Task: estimate the DFT-r2SCAN result for Pd5GaTe in P4/mmm.
Answer: permittivity at 633 nm (ε1) -13 and permittivity at 633 nm (ε2) 26